[transition-state theory on r2SCAN+rVV10] Ti_1 on Al(110) (remark: this method missed its lab check on barriers; the adatom is metastable, as it's lower once it enters or rearranges the surface; the prefactor is assumed, and may be tenfold off): exchange rate per path with a surface atom at 25 °C = 6e+09 s⁻¹, exchange rate per path with a surface atom at 100 °C = 2.5e+10 s⁻¹, exchange rate per path with a surface atom at 250 °C = 1.3e+11 s⁻¹, exchange rate per path with a surface atom at 400 °C = 3.1e+11 s⁻¹
[transition-state theory on RPBE with r2SCAN+rVV10's prefactor] a single Mg adatom on Ag(100) (remark: the same calculation in r2SCAN+rVV10 missed its lab check on barriers; the prefactor is assumed, and may be tenfold off): exchange rate per path with a surface atom at 25 °C = 2e+07 s⁻¹, exchange rate per path with a surface atom at 100 °C = 2.5e+08 s⁻¹, exchange rate per path with a surface atom at 250 °C = 4.2e+09 s⁻¹, exchange rate per path with a surface atom at 400 °C = 2.1e+10 s⁻¹
[transition-state theory on PBEsol with r2SCAN+rVV10's prefactor] a single W adatom on Cu(111) with Sn in a quarter of its top layer (remark: not checked against measurements; the adatom is metastable, as it's lower once it enters or rearranges the surface; functionals disagree on its spin; the added element's arrangement is assumed; the prefactor is assumed, and may be tenfold off): exchange rate per path with a surface atom at 25 °C = 1.6e-05 s⁻¹, exchange rate per path with a surface atom at 100 °C = 0.044 s⁻¹, exchange rate per path with a surface atom at 250 °C = 380 s⁻¹, exchange rate per path with a surface atom at 400 °C = 58000 s⁻¹
[transition-state theory on RPBE with r2SCAN+rVV10's prefactor] a single Ru adatom on Ta(110) with Pb in a quarter of its top layer (remark: not checked against measurements; the added element's arrangement is assumed; the prefactor is assumed, and may be tenfold off): exchange rate per path with a surface atom at 25 °C = 2.7 s⁻¹, exchange rate per path with a surface atom at 100 °C = 680 s⁻¹, exchange rate per path with a surface atom at 250 °C = 380000 s⁻¹, exchange rate per path with a surface atom at 400 °C = 1.3e+07 s⁻¹